Q: What does harmonic transition-state theory on rev-vdW-DF2 give for the reaction H2O* + I* → HI* + OH* on Al/Cu-terminated θ-CuAl2(101) (remark: this method missed its lab check on barriers)?
A: The log10 of the forward rate constant in site⁻¹ s⁻¹ at 200 °C and unit coverages is 5.0, the log10 of the forward rate constant in site⁻¹ s⁻¹ at 300 °C and unit coverages is 6.3, the log10 of the forward rate constant in site⁻¹ s⁻¹ at 400 °C and unit coverages is 7.2 and the log10 of the site-normalized backward rate constant in s⁻¹ at unit coverages, 300 °C is 11.7.

Task: estimate the r2SCAN result for the P_Si–V_Si complex in 4H-silicon carbide (P63mc) (Si_h–Si_k site pair, M(q = -2) = 1 μ_B, M(q = -3) = 0 μ_B) (remark: such values missed their lab check).
Answer: emission linewidth at 0 K for hole capture by the -3 charge state 0.31 eV

Task: estimate the PBEsol at r2SCAN's lattice result for the Si_In–V_In complex in CuAu-I ordered In0.5Ga0.5As (In and Ga in alternate (001) planes (the real alloy is mostly random), charge -1, Cs symmetry, local vibrational mode: the 2nd highest of 3).
Answer: harmonic mode frequency ω (64-site supercell, Brillouin zone sampled at one point) 326 cm-1

Q: What does LAK on r2SCAN geometries give for an O atom (bonded to 1 Ga and 2 Zn; 3.98 Å from the defect) at an O vacancy (charge 0; the missing O was bonded to 2 Ga and 1 Zn; nearest metals Ga at 1.5 Å, Ga at 1.7 Å, Ga at 3.5 Å, Ga at 3.6 Å and Zn at 3.6 Å) in a-GaZnO (Ga:Zn = 1:1) (remark: such values missed their lab check; a learned potential made the glass; includes a lasting rearrangement of the glass)?
A: The ¹⁷O quadrupolar coupling constant C_Q is 4.85 MHz.

Task: estimate the r2SCAN+rVV10 result for the band of the bend of OH bonded to two Hf (the highest in wavenumber of 4 such; 3 modes per cell) at the reacting site before the step O-H* + (O)2HfCl2* → (O)3HfCl* + HCl (earlier: HfCl4 binds at O-H and loses Cl as HCl, then the grafted group loses Cl as HCl to another O-H; one surface proton had also moved) on hydroxylated monoclinic HfO2(001), with 7.6 bridging OH per nm² (1.1 nm² cell) (remark: such values missed their lab check in r2SCAN+rVV10).
Answer: lowest harmonic frequency in the band 1137 cm-1 and maximum harmonic wavenumber among the band's modes 1168 cm-1

Task: estimate the RPBE//r2SCAN+rVV10 result for the reaction O-H* + Cu(hfac)2 → O-Cu(hfac)* + Hhfac (first ligand exchange) on α-cristobalite SiO2(101) with 4.9 single silanols per nm² (1.63 nm² cell) (remark: r2SCAN+rVV10 missed its lab check on barriers; the saddle may be that of another motion).
Answer: overall barrier height, largest energy difference between any state and a later, higher one, counting desorption 1.63 eV

Task: estimate the HISS + one-dimensional multiphonon theory with HSE06 coupling result for Tc incorporated on the Zn sublattice in ZnO (net spin 2 μB at charge +3 and 1 μB at charge +2) (remark: the spin is unsure; from an extrapolated curve; other routes probably dominate; depends on where the coupling is taken; such values missed their lab check badly, and real capture can be far faster).
Answer: direct multiphonon electron capture cross-section at 300 K, charge state +3 1.1e-18 cm²

Q: What does r2SCAN on HSE06 geometries give for Mn on Ga's site in zinc-blende GaAs (F-43m) (charge -1, spin 5/2, about Td symmetry, nucleus: As with 4 Ga at 2.45 to 2.46 Å, 10.13 Å from the atom with the most spin, mean of 12 alike) (remark: the isotropic part lacks core polarization; in a test radical the isotropic part was over 25% off the all-electron value)?
A: The A_iso(⁷⁵As) is 1.23 MHz and the ⁷⁵As anisotropic HFCC (A∥ − A_iso)/2 is 0.10 MHz.

Q: What does transition-state theory on PBEsol give for a single Pd adatom at a B step (with a triangular microfacet) of Rh(111) (remark: the same calculation in r2SCAN+rVV10 missed its lab check on barriers; only a scale, as the barrier is under 3 kT)?
A: The adatom jump rate per path on the terrace at 400 °C is 1.3e+11 s⁻¹.

Q: What does r2SCAN on HSE06 geometries give for a Ca_Al center in α-aluminium oxide (R-3c) (charge 0, spin 1/2, about C1 symmetry, nucleus: O with 3 Al at 1.86 to 1.96 Å, 1 O at 2.12 Å and 1 Ca at 2.15 Å, with the most spin) (remark: in a test radical the isotropic part was over 25% off the all-electron value)?
A: The ¹⁷O hyperfine coupling (A_xx + A_yy + A_zz)/3 is -83.7 MHz and the ¹⁷O dipolar hyperfine coupling T (A∥ = a_iso + 2T) is -71.4 MHz.

Task: estimate the r2SCAN on r2SCAN+rVV10 geometries result for γ-InSe (R3m) with Cd on 6.25% of the In sites (1.1×10²¹ cm⁻³) (bulk layered crystal, periodic array of neutral dopants, site beside 3 Se and 1 In (in its layer's lower half, along z), at the undoped r2SCAN+rVV10 lattice, site symmetry 3m, no spin-orbit coupling) (remark: not checked against measurements; another form is close in energy, and other methods may prefer it; the mass is rough, as the band is strongly mixed).
Answer: doped-to-undoped band velocity ratio at the Fermi surface, corrected for supercell band folding 0.96

Q: What does r2SCAN give for the Be_Al–V_As complex in zinc blende aluminum arsenide (F-43m) (charge 0, C3v symmetry, local vibrational mode: the highest of 2, 2-fold degenerate)?
A: The kinetic energy distribution (KED) fraction for the Be atom in the defect is 0.92, the proportion of the vibrational mode's kinetic energy carried by an As neighbour 2.22 Å away from the Be of the defect (greatest share of 3 such neighbours) is 0.02, the mode kinetic energy fraction on As at 2.22 Å from the defect Be atom (2nd highest value among 3 such neighbors) is 0.02 and the mode kinetic energy fraction on As at 2.22 Å from the defect Be atom (3rd highest value among 3 such neighbors) is 0.02.

Q: What does HSE06 on r2SCAN geometries give for an O atom (bonded to 1 Ga and 2 Zn; 3.06 Å from the defect) at an O vacancy (charge 0; the missing O was bonded to 2 Ga and 1 Zn; nearest metals Ga at 1.3 Å, Ga at 1.5 Å, Zn at 2.6 Å, Zn at 3.1 Å and Zn at 3.1 Å) in a-GaZnO (Ga:Zn = 1:5) (remark: such values missed their lab check; a learned potential made the glass)?
A: The ¹⁷O quadrupolar coupling constant C_Q is 3.81 MHz.

Task: estimate the PBEsol ΔSCF on r2SCAN+rVV10 geometries result for a surface Ir atom (bonded to 9 Ir, and to F of the adsorbate; level with the adsorbate-free surface's top heavy atom; Ir-Ir 2.69 to 2.75 Å, Ir-adsorbate F 1.94 Å) beside the adsorbed product of the step WF6 → WF5* + F* on bare Ir(111) (coverage 0.98 per nm²) (remark: its lab check passed, but had no case like this; the product may have lower forms).
Answer: Ir 4f7/2 binding energy (referenced to the Fermi level, calibrated to one measured line) 60.96 eV and Ir 4f7/2 chemical shift referenced to the substrate's own Ir 4f7/2 line 0.15 eV

Task: estimate the rev-vdW-DF2 result for Ti(NMe2)4 adsorbed on bare θ-TaN(0001), ending in Ta (coverage 1.12 per nm², reacted: split into TiC8H23N4 (on Ta) and H (on Ta), 2 C-H bonds opened and 1 Ti-H bond formed) (remark: the same calculation in r2SCAN+rVV10 missed its lab check; the surface is metastable, as it has a lower form; other products may be lower).
Answer: ΔE_ads, reactive, from the gas phase (exothermic < 0) -5.54 eV

Task: estimate the RPBE//rev-vdW-DF2 result for AlH3(N(CH3)3) adsorbed on Al-terminated RuAl(100) precovered with 1.9 dmbd per nm² (1.61 nm² cell, dmbd: 2,3-dimethylbutadiene) (remark: the same calculation in rev-vdW-DF2 missed its lab check on clean surfaces).
Answer: adsorption energy (negative values indicate binding) -0.98 eV